cubic Ag3Bi4O12 [Im-3, cubic] by r²SCAN → states at Fermi level with spin-orbit coupling 0.25 per eV per atom
orthorhombic Zr2AlSi2 [Immm, orthorhombic] by r²SCAN → bulk modulus 140 GPa
orthorhombic Sr2PtAu [Amm2, orthorhombic] by r²SCAN → resistivity times mean free path along worst axis 35.3 ×10⁻¹⁶ Ω m²
triclinic CaTh(PO4)2 [P-1, triclinic] by r²SCAN → field gradient Vzz (Ca) 2.24 ×10²¹ V/m², field gradient's asymmetry (Ca) 0.48, quadrupole coupling size (Ca) 2.21 MHz, highest NQR line (Ca) 0.461 MHz, field gradient Vzz (Th) 22.5 ×10²¹ V/m², field gradient's asymmetry (Th) 0.81